First-principles data

- Mo<sub>3</sub>Si (trimolybdenum silicide) (space group Pm-3n), W substitutional on Si (WSi): optB86b-vdW on r2SCAN geometries (remark: not checked against measurements) dissolution energy of W with elemental bulk W and Si as reference states 2.19 eV
- RuSi (ruthenium monosilicide) (space group Pm-3m), Ta in solid solution, element-rich limits at μ<sub>i</sub> = μ<sub>i</sub>(pure element) or where a vacancy formation energy reaches zero, other compounds neglected: RPBE on r2SCAN geometries (remark: the same calculation in r2SCAN missed its lab check; this route is in doubt) Ru-rich equilibrium activation enthalpy of diffusion via V_Ru, with its most stable site as the zero of energy 4.84 eV, Si-rich equilibrium activation enthalpy of diffusion via V_Ru, with its most stable site as the zero of energy 3.73 eV
- the gas-phase protolysis Ga(CH3)3 + HN(CH3)2 → Ga(N(CH3)2)(CH3)2 + CH4: ωB97M-V//ωB97X-D3(BJ) Eckart-barrier tunneling enhancement factor at the highest saddle point at 100 °C 6.4, Eckart-barrier tunneling enhancement factor at the highest saddle point at 200 °C 2.9, Eckart-barrier tunneling enhancement factor at the highest saddle point at 300 °C 2, Eckart-barrier tunneling enhancement factor at the highest saddle point at 400 °C 1.6
- MoF<sub>6</sub>* dissociation to MoF<sub>5</sub>* + F* on CO/Mo(110) with 10.7 CO species/nm², slab area 1.12 × 10⁻¹⁴ cm² per cell: rev-vdW-DF2 (remark: this method missed its lab check on clean surfaces' barriers; it binds differently on the clean surface; the clean surface's value is doubtful) E<sub>TS</sub>(covered) − E<sub>TS</sub>(clean), both relative to the gas phase 2.02 eV
- wurtzite AlN (space group P63mc), Si on Al's site next to interstitial N, charge +1, spin 1/2, about Cs symmetry, nucleus: Si with 4 N at 1.70 to 1.76 Å, part of the defect, 1.7 Å from the atom with the most spin: r2SCAN on HSE06 geometries (remark: the isotropic part lacks core polarization) Fermi-contact hyperfine coupling a for silicon-29 21.6 MHz, anisotropic HF interaction constant b for ²⁹Si (defined by A∥ = a + 2b) 0.86 MHz
- diamond (carbon), substitutional Ir atom (IrC), charge 0, spin 1/2, about C3v symmetry, nucleus: C with 4 C at 1.54 to 1.56 Å, 3.08 Å from the atom with the most spin, mean of 3 alike: hybrid DFT (HSE06) A<sub>iso</sub>(¹³C) 8.26 MHz, dipolar part of the ¹³C hyperfine interaction, (A∥ − A<sub>iso</sub>)/2 0.62 MHz, Voronoi spin population of the atom 0.005 electrons, s-orbital spin population in the atom's PAW sphere 0.001 electrons, atomic p spin population ρ<sub>p</sub> (PAW sphere) 0.001 electrons
- amorphous In-Ga-Zn oxide (In:Ga:Zn = 4:1:1), O atom (bonded to 3 In; 3.97 Å from the defect) at interstitial H (charge -1; as H on metal; nearest metals Ga at 1.6 Å, In at 2.0 Å, In at 3.1 Å, In at 3.3 Å and In at 3.4 Å): DFT (r2SCAN) (remark: not checked against measurements; a learned potential made the glass; usually not the lowest form at this charge; includes a lasting rearrangement of the glass; without the cell's charged background, about 0.2 eV higher per unit of positive charge; with the core hole its sign may differ) initial-state O 1s core-level shift (CLS) from the mean O binding energy in the defect-free film -0.65 eV, initial-state O 1s core-level binding energy shift relative to the same atom in the defect-free structure -0.08 eV
- bixbyite yttrium(III) oxide, Sn substitutional on Y (SnY), Y site with 6 O ligands, mean bond length 2.28 Å, net spin moment 0 μB when the charge is -1 and 1 μB when it is -2: HISS (remark: one charge is never the lowest (negative U); such barriers missed their lab check, and real ones can be far lower) classical barrier to electron trapping by the defect in charge state -1, from configuration-coordinate curves 0.24 eV
- gas-phase dissociative ionization e⁻ + PCl2(OtBu) → PCl(OtBu)⁺ + Cl + 2 e⁻: CCSD(T)//ωB97X-D3(BJ) (remark: not checked against measurements) thermochemical threshold at 0 K 10.50 eV
- HO<sub>2</sub>⁻-mediated oxidation of the Si-Si bond of SiH<sub>3</sub>-SiH<sub>3</sub> (cluster model for Si) in water, 6 extra explicit H2O, [etchant] = 1 M, multistep oxidation, not the lowest path found: ωB97M-V/SMD//B3LYP-D4 (remark: this method missed its lab check) ΔG‡ at 25 °C (maximum rise in G from the reactants or any prior minimum) 66.7 kJ/mol
- monoclinic hafnium dioxide, complex of a Ta substitutional on Hf and a Zr substitutional on Hf (TaHf–ZrHf), charge -1, spin 1, about C1 symmetry, nucleus: O with 1 Zr at 2.15 Å, 2 Hf at 2.15 to 2.23 Å and 1 Ta at 2.20 Å, 2.2 Å from the atom with the most spin: hybrid DFT (HSE06) ¹⁷O hyperfine coupling (A<sub>xx</sub> + A<sub>yy</sub> + A<sub>zz</sub>)/3 2.11 MHz, uniaxial hyperfine constant b of the oxygen-17 nucleus (A∥ = a + 2b) -2.25 MHz, ¹⁷O quadrupole coupling constant -0.99 MHz, electric field gradient asymmetry parameter 0.17, Voronoi spin population of the atom 0.083 electrons, s-orbital spin population in the atom's PAW sphere -0.001 electrons
- CH<sub>3</sub>CHI on Me-amd-precovered Ru(0001) (3.1 Me-amd/nm²), 1.59 nm² cell, Me-amd: N,N'-dimethylacetamidinate: rev-vdW-DF2 (remark: this method missed its lab check on clean surfaces; the clean surface's cell may differ in width) ΔE<sub>ads</sub> relative to the clean surface (positive = weaker adsorption) 0.74 eV